Calculated properties

With AM05, we obtain for Ag2Cu3NiSn2 (space group R3m) a density of states N(E) averaged over approximately E_F ± 0.2 eV of 0.349 states/eV per atom.
With DFT (PBEsol), we obtain for a two-dimensional crystal of ordered In0.5Ga0.5Te (remark: doubtful) a CBM depth below vacuum of 3.97 eV.
With DFT (PBEsol), we obtain for CsTlBr3 (space group Pm-3m) a volume of 38.0 Å³/atom.
Calculations on ordered In0.5Al0.5N (space group P3m1) with DFT (PBE) (remark: doubtful) yield a static dielectric constant ε_0 of 11.4.
With DFT (PBE), we obtain for Cr2F5 (space group C2/c) (ε_[010] = -0.75%, uniaxial) a calculated energy band gap of 0.28 eV.
With GFN1-xTB (tight binding), we obtain for SnGeSi10 (space group Cm) a volume of 22.8 Å³/atom.
With PBE+U, we obtain for NaFeSnO4 (space group Pmc21) a formation enthalpy of -1.95 eV per atom.
With DFT (r2SCAN), we obtain for KFe2F7 (space group Cmmm) a net spin moment of 0.00 μB per atom.